compound; functional; remark; interlayer distance at the interface [Å]
LaScO3(001) (orthorhombic perovskite type) covered by Pd(111); r2SCAN+rVV10; -; 1.84
SiO2(100) (rutile structure) covered by Pt(001); r2SCAN+rVV10; -; 2.73
Ga2O3(010) (β-gallia structure) covered by Ni(111); r2SCAN+rVV10; -; 1.79
SnO2(101) (rutile type) covered by TiAl(101); r2SCAN+rVV10; the interface didn't stay intact; 0.79
HfO2(210) (polar orthorhombic hafnia structure) covered by Cd(0001); r2SCAN+rVV10; -; 2.30
Pb-terminated PbTiO3(100) (tetragonal perovskite type) covered by W(110); r2SCAN+rVV10; -; 2.19
Ta3N5(110) (pseudobrookite type) covered by Ni(001); r2SCAN+rVV10; -; 1.50
Fe(110) on Y2SiO5(−111) (X2 oxyorthosilicate structure); r2SCAN+rVV10; -; 1.70
MgWO4(010) (wolframite type) covered by Au(111); r2SCAN+rVV10; -; 2.72
Ta(110) on LaAlO3(10−14) (rhombohedral perovskite structure); r2SCAN+rVV10; -; 1.44
Sn(100) on Li3PO4(110) (lithiophosphate structure); r2SCAN+rVV10; -; 2.85
Pb(111) on La2SiO5(100) (X1 oxyorthosilicate structure); r2SCAN+rVV10; -; 2.91